Simulation summary

- NbSc2B6 (No. 191): r²SCAN-L DOS within ~0.4 eV of E_F 0.181 states/eV per atom
- Ta4VHfSi4 (No. 83): r²SCAN DOS within ~0.4 eV of E_F 0.494 states/eV per atom, mixing enthalpy with respect to P4/mbm VTa2Si2 and P4/mbm HfTa2Si2 25.12 meV atom⁻¹
- W2TiMoTe8 (P3m1), As substituting for Te (site 8 of 8), 1 in 24: HSE DOS within ~0.4 eV of E_F 0.200 states/eV per atom
- Cu2NiCo5 (No. 25), substitutional Fe on the Co site (next to 8 Co and 4 Cu), 1 of 20 replaced: GGA-PBEsol DOS within ~0.4 eV of E_F 1.082 states/eV per atom, spin polarisation in the vicinity of the Fermi level -63.25 %, M_tot per cell 34.91 Bohr magnetons, max. atomic spin moment m_s 2.507 Bohr magnetons
- Ta3WS7Se (Cm), N substituting for S (site 6 of 7), 1 in 21: HSE DOS within ~0.4 eV of E_F 0.345 states/eV per atom
- SnHfS2Te2 (No. 164), neutral Sn vacancy, cell size N_atoms = 24: OFR2 DOS within ~0.4 eV of E_F 0.256 states/eV per atom
- Ti2InN (P63/mmc), Ag substituting for Ti, 1 in 16: SCAN+rVV10 DOS within ~0.4 eV of E_F 0.478 states/eV per atom
- Ba2Nb5O9 (P4/mmm), Cd substituting for Nb (5-fold site), 1 in 10: r²SCAN DOS within ~0.4 eV of E_F 0.177 states/eV per atom
- ordered Hf0.5Ti0.5Al2 (No. 216): HSE DOS within ~0.4 eV of E_F 0.252 states/eV per atom
- TiTe2 (No. 186): LDA (remark: doubtful) DOS within ~0.4 eV of E_F 0.546 states/eV per atom
- Rh6SrSiAs3 (No. 187), neutral As vacancy, cell size N_atoms = 33: HSE DOS within ~0.4 eV of E_F 0.331 states/eV per atom
- Pt9Hf2Sb (No. 123), neutral Pt vacancy (site 1 of 4), cell size N_atoms = 24: GGA-PBEsol DOS within ~0.4 eV of E_F 0.391 states/eV per atom
- MgNiP (P63/mmc): TPSS DOS within ~0.4 eV of E_F 0.474 states/eV per atom
- Ba2RhNi (R3m), neutral Ni vacancy, 28-atom cell: GGA-PBEsol DOS within ~0.4 eV of E_F 0.996 states/eV per atom, spin polarisation in the vicinity of the Fermi level -0.10 %, M_tot per cell 2.475 Bohr magnetons, max. atomic spin moment m_s 0.062 Bohr magnetons
- D019 InNi3, substitutional W on the In site, 1 of 6 replaced: r²SCAN (remark: doubtful: the average over energy may be far from the value at the Fermi level itself, and can even change the other way) DOS within ~0.4 eV of E_F 0.971 states/eV per atom
- InZn2Y2 (No. 127), substitutional Lu on the Y site, 1 of 12 replaced: r²SCAN+D3(BJ) DOS within ~0.4 eV of E_F 0.652 states/eV per atom
- Zr2VFe3 (P63/mmc), Cr substituting for V, 1 in 6: GGA-PBEsol DOS within ~0.4 eV of E_F 1.173 states/eV per atom, spin polarisation in the vicinity of the Fermi level -13.96 %, M_tot per cell 13.73 Bohr magnetons, max. atomic spin moment m_s 1.125 Bohr magnetons
- IrO2 (No. 205), substitutional As on the O site, 1 of 16 replaced: MVS DOS within ~0.4 eV of E_F 0.593 states/eV per atom
- In3Pd13 (No. 38), substitutional Cd on the In site (next to 1 In and 11 Pd), 1 of 6 replaced: r²SCAN+D3(BJ) DOS within ~0.4 eV of E_F 0.786 states/eV per atom
- AlCoFe7Nb3 (No. 156): MS-B86bl (remark: not the ground state) DOS within ~0.4 eV of E_F 0.942 states/eV per atom, spin polarisation in the vicinity of the Fermi level -3.06 %, max. atomic spin moment m_s 2.045 Bohr magnetons
- SnPt9Mg2 (No. 123): LDA DOS within ~0.4 eV of E_F 0.690 states/eV per atom
- Ti4O (No. 47), neutral Ti vacancy (site 2 of 6), cell size N_atoms = 30: r²SCAN (remark: doubtful: the average over energy may be far from the value at the Fermi level itself, and can even change the other way) DOS within ~0.4 eV of E_F 0.750 states/eV per atom
- BaSrZn2Sn2 (P-3m1), neutral Zn-on-Sn antisite, 24-atom cell: r²SCAN DOS within ~0.4 eV of E_F 0.340 states/eV per atom
- Pt2Ir2La2P3 (No. 119), neutral P vacancy (4-fold site), cell size N_atoms = 36: HSE DOS within ~0.4 eV of E_F 0.294 states/eV per atom
- D1a Ni4W: optB88-vdW DOS within ~0.4 eV of E_F 0.997 states/eV per atom
- ordered W0.75Mo0.25 (No. 12): HSE DOS within ~0.4 eV of E_F 0.360 states/eV per atom
- AuLa4Br5 (No. 12): HSEsol DOS within ~0.4 eV of E_F 0.405 states/eV per atom
- NiAs-type AlP, substitutional Te on the P site, 1 of 18 replaced: r²SCAN DOS within ~0.4 eV of E_F 0.066 states/eV per atom
- AlCu4Ti3 (No. 25): r²SCAN+rVV10 DOS within ~0.4 eV of E_F 0.626 states/eV per atom
- MnVFe16Pd6 (Fmmm): GGA-PBEsol (remark: doubtful) DOS within ~0.4 eV of E_F 1.166 states/eV per atom, spin polarisation in the vicinity of the Fermi level -38.76 %, maximum zone-centre vibrational frequency of the computational cell 299.1 cm⁻¹, max. atomic spin moment m_s 2.973 Bohr magnetons
- Al2AgPd6 (No. 69): MS2 DOS within ~0.4 eV of E_F 0.372 states/eV per atom
- WMoTa2S8 (No. 25): r²SCAN+rVV10 DOS within ~0.4 eV of E_F 0.414 states/eV per atom, mixing enthalpy with respect to Pmma TaMoS4 and Pmma TaWS4 -0.042 meV atom⁻¹